Calculations on a rutile VO2(001) slab in P42/mnm, tetragonal (5.6-Å-thick slab) with DFT (r2SCAN) yield a density of states within about 0.2 eV of the Fermi level of 0.360 states/eV per atom, a spin polarisation near the Fermi level of 100 % and a largest spin moment on one atom of 1.085 μB.
With r2SCAN+D3(BJ), we obtain for a sheet of PbZnTe2 in R3m (1 layer) an energy of formation of -0.25 eV/atom.
Calculations on a sheet of As2Se3 in C2/m (2 layers) with r2SCAN+rVV10 yield an ionization energy of 5.26 eV.
Calculations on stannite Cu2CdGeSe4 in I-42m, tetragonal with HSEsol yield a median energy of the optical transitions of 4.361 eV.
Calculations on a neutral missing In atom (v_In) (site 1 of 2) in YSc2In3N6 in P4/mmm, tetragonal (48 atoms/cell) with DFT (r2SCAN) yield a mean outward shift of the defect site's first shell of neighbours of 0.145 Å and a largest shift of a host atom of 0.147 Å.
Calculations on a LaSb2(010) slab in P21/c, monoclinic (7.3-Å-thick slab) with HISS (remark: doubtful: it includes the strain energy of another functional's geometry) yield a surface energy of 0.70 J/m2.
With DFT (PBEsol), we obtain for a MgScIr2Ga2(11-20) slab in P-3m1, trigonal (6.5-Å-thick slab) a work function of 4.52 eV.
Calculations on neutral Mo on the Te site (Mo_Te) (site 1 of 3) in ordered MoS1.25Te0.75 in Pm, monoclinic (24 atoms per supercell, pure elements as reference) with N12 (remark: doubtful: it includes the strain energy of another functional's geometry) yield a defect formation energy of 4.87 eV.